With r²SCAN, we obtain for the (051) surface of Cu2SiO3 [Imm2] (ending in half a plane of O over Cu, from the bulk band edges) an electron affinity of 5.2 eV.
With r²SCAN, we obtain for a random substitutional alloy of Cr0.375Ca0.625O [Fm-3m, cubic] (remark: The cell didn't keep the structure that is given, since it was strained by 5%, so its values are those of a distorted form) a mean lengths of the given structures bonds (Ca–O) of 2.38 Å and a mean lengths of the given structures bonds (Cr–O) of 2.29 Å.
With r²SCAN+rVV10, we obtain for the (101) surface plane of BaAg2SiSe4 [I-42m, tetragonal] (terminated by a half layer of Ba over Se) a surface energy of 0.6 J/m².
With HSE, we obtain for the (10-10) surface plane of SrRhTeO6 [P312, trigonal] (terminated by a half layer of SrO2 over Te, from the bulk band edges) an ionization energy of 5.8 eV.
Calculations on the (10-11) surface plane of Ag3PdF8 [R-3m, rhombohedral] (terminated by 2 F over F) with r²SCAN yield a work function of 8.2 eV.
With r²SCAN, we obtain for a dilute Rh solute in β-WB [Cmcm] (remark: it replaces W) a heat of solution at saturation of 0.76 eV and a change of volume of -0.3 Å³ per solute atom.
With r²SCAN+U, we obtain for the (211) surface plane of Ba4MnSn3O12 [Im-3m, cubic] (terminated by a half layer of O over Ba2MnSnO2, from the bulk band edges) an electron affinity of 4.6 eV.
With r²SCAN+rVV10, we obtain for the (010) surface plane of Ba2PdP3 [P21/c, monoclinic] (terminated by P over PdP2) a work function of 4.0 eV.